Q: What does r2SCAN meta-GGA give for CaPt5Sb2 (Immm)?
A: The field gradient Vzz (Ca) is 2.49 ×10²¹ V/m², the field gradient's asymmetry (Ca) is 0.24, the quadrupole coupling size (Ca) is 2.46 MHz, the highest NQR line (Ca) is 0.523 MHz, the field gradient Vzz (Sb) is 17.1 ×10²¹ V/m² and the field gradient's asymmetry (Sb) is 0.21.

Q: What does r2SCAN meta-GGA give for Sr2Pd4Ge3As (P-4m2)?
A: The plasma frequency is 4.42 eV, the rms Fermi velocity is 5.85 ×10⁵ m/s, the resistivity times mean free path is 15.4 ×10⁻¹⁶ Ω m², the lowest plasma frequency is 2.72 eV, the highest plasma frequency is 5.06 eV and the resistivity times mean free path along best axis is 11.5 ×10⁻¹⁶ Ω m².

Q: What does r2SCAN+U give for Nb2CrO6 (C2/c, No. 15)?
A: The largest spin moment within a sphere is 2.94 μB.

Task: estimate the r2SCAN meta-GGA result for Ir2Rh4Sc2B (I4/mmm, No. 139).
Answer: energy of formation -0.82 eV/atom